Calculated properties

monoclinic HfO₂(1̄11) hydroxylated to 2.3 terminal OH/nm² and 2.3 bridging OH/nm², reaction O-H* + AsCl3 → O-AsCl2* + HCl (first ligand exchange), simulation cell of area 1.31 nm²; r2SCAN+rVV10 (remark: the reference surface relaxed to a lower form; the surface rearranged as it relaxed; charges from the smooth valence density); Bader charge of the reacting As atom at the transition state: 1.53 e; Bader charge of the reacting Cl atom at the transition state: -0.57 e
unpassivated clean InAs(110) surface, reaction Ga(C2H5)3(g) → Ga(C2H5)2* + C2H5* (dissociative adsorption; Ga(C2H5)2 goes to the As atom and C2H5 to the In atom) at two bonded surface atoms (bare In and bare As), surface supercell of 1.57 nm²; r2SCAN+rVV10; Bader charge of the reacting As atom at the transition state: -0.90 e; Bader charge of the reacting In atom at the transition state: 0.88 e; Bader charge of the reacting Ga atom at the transition state: 1.18 e; Bader charge of the reacting C atom at the transition state: -0.42 e